We ran rev-vdW-DF2 on the Mo/Si-terminated tetragonal MoSi2(110) surface with subsurface interstitial H (1.9 H atoms/nm², lowest-energy site within 2.15 Å below the surface) and found that its height of H relative to the top atomic plane of the clean surface is -0.70 Å, its nearest H–Si separation is 1.72 Å, its nearest H–Mo separation is 1.75 Å and its QTAIM charge of H is -0.60 e. When the transition state for diffusion of H into the Rh(100) surface (the most weakly bound atom of an adsorbed layer of 15.5 H atoms/nm² (9 per cell), with the others left on the surface, between its most stable site up to 2.15 Å deep and that 2.15 to 4.3 Å deep) is calculated with rev-vdW-DF2, the height of H relative to the top atomic plane of the clean surface is -2.45 Å, the nearest H–Rh separation is 1.68 Å, the nearest-neighbor H–H distance between this atom and the rest of the layer is 3.99 Å and the QTAIM charge of H is -0.10 e. We ran rev-vdW-DF2 on the TS for inward diffusion of H at Ru(10-11) (between the most stable absorbed states of H at depths ≤ 2.15 Å and 2.15–4.3 Å, at 1.5 atoms/nm²) and found that its height of H relative to the top atomic plane of the clean surface is -2.64 Å, its nearest H–Ru separation is 1.67 Å and its QTAIM charge of H is -0.19 e.